Task: estimate the r2SCAN+rVV10 result for Li3InBi2 in I-42d.
Answer: shear modulus 19 GPa and Young's modulus 47 GPa

Task: estimate the Boltzmann equation in r2SCAN+U result for MgMn(BO3)2 in R-3 (temperature: 300).
Answer: mean width of the phonons, as a share of their frequency, at 300 K by the Boltzmann equation in r2SCAN+U 0.66 % and share of the lattice thermal conductivity that is tunnelling between modes at 300 K by the Boltzmann equation in r2SCAN+U 1.27 %

Q: What does r2SCAN meta-GGA give for IrB in F-43m?
A: The formation energy is 0.00 eV/atom.

Task: estimate the HSE06 hybrid DFT result for Li2CuVSe4 in P-42m.
Answer: calculated least direct gap 2.28 eV

Task: estimate the G0W0@r2SCAN result for Si3O6S in Cmm2.
Answer: calculated excess of the least direct gap over the band gap by G0W0, before the exciton 0.05 eV

Q: What does r2SCAN meta-GGA give for Zr3TaO3NS4 in C2/m?
A: The shear modulus is 24 GPa and the Young's modulus is 60 GPa.

Task: estimate the r2SCAN+U result for Sr4Cu2O7 in P2_1/c.
Answer: shear modulus 59 GPa and Young's modulus 150 GPa

Q: What does strained cells' stresses (r2SCAN+rVV10) give for Ag2ZnSiTe4 in I-4 (temperature: 600, bands: hse06, carriers: electrons, doping: 19)?
A: The longitudinal modulus, as AMSET was given it is 73 GPa.

Q: What does HSE06 hybrid DFT give for La2Ti4O11 in P6_3/m?
A: The calculated band gap is 3.45 eV.

Task: estimate the r2SCANh result for CsGaHf2O6 in Immm.
Answer: magnetic moment 0.00 μB/atom

Task: estimate the r2SCAN+U result for FeAuO2 in P6_3/mmc.
Answer: formation energy -1.09 eV/atom

Q: What does r2SCAN meta-GGA give for the (001) surface of CaAlSi in Pnma?
A: The work function is 2.66 eV.

Task: estimate the r2SCAN meta-GGA result for Ca5(PO4)3F in P6_3/m.
Answer: magnetic moment 0.00 μB/atom

Q: What does r2SCAN meta-GGA give for Co2AlSi2 in P-3m1?
A: The resistivity times mean free path is 14.2 10⁻¹⁶ Ω m², the resistivity times mean free path, along the best axis is 12.0 10⁻¹⁶ Ω m², the resistivity times mean free path, along the worst axis is 22.0 10⁻¹⁶ Ω m² and the spin polarisation of the current, negative for the minority spin is 0.00 %.

Q: What does r2SCAN meta-GGA give for a (331)-oriented surface of PaB12 in Fm-3m?
A: The surface energy is 3.29 J/m2.

Q: What does r2SCAN meta-GGA give for SrInGaAs2 in P63mc?
A: The volume is 26.5 Å³/atom.

Q: What does r2SCAN+rVV10 give for skutterudite Sn3Ir2S3 in R-3?
A: The formation energy is -0.57 eV/atom.

Task: estimate the r2SCAN+D4 result for Ti2Te in P4/nmm.
Answer: shear modulus 32 GPa and Young's modulus 78 GPa

Task: estimate the r2SCAN meta-GGA result for Sc2Hf2InGaN2 in P3m1.
Answer: formation energy -1.29 eV/atom

Task: estimate the HSE06 hybrid DFT result for ZnBe2N2 in P-3m1.
Answer: calculated least direct gap 5.11 eV, density 4.85 g/cm³ and energy above competing phases 102 meV/atom

Task: estimate the r2SCAN+rVV10 result for a (0001)-oriented surface of NaLaCd2Te2S2 in R-3m.
Answer: surface energy 0.44 J/m2

Task: estimate the r2SCAN+rVV10, from the Fermi surface result for Co3Se4 in C2/m.
Answer: mean plasma frequency 0.84 eV

Q: What does DFT (PBEsol) give for rock-salt YTe in Fm-3m?
A: The shear modulus is 25 GPa and the Young's modulus is 67 GPa.

Q: What does r2SCAN meta-GGA give for In4GaN5 in I-4?
A: The density is 6.78 g/cm³, the energy above competing phases is 28 meV/atom and the cohesive energy is 3.81 eV/atom.